Computed values

Cd2SnS3 (C2/c, monoclinic) | rev-vdW-DF2 (remark: doubtful: it includes the strain energy of another functional's geometry) | energy relative to the Immm ordering: -9.972 meV atom⁻¹
Ba2SrCaP2O (Cmcm, orthorhombic) | DFT-HSE06 | energy relative to the Immm ordering: -7.985 meV atom⁻¹
Sc3As2Se (C2/m, monoclinic), C2/m configuration | DFT (LDA) (remark: doubtful: it includes the strain energy of another functional's geometry) | energy relative to the Immm ordering: 0.105 meV atom⁻¹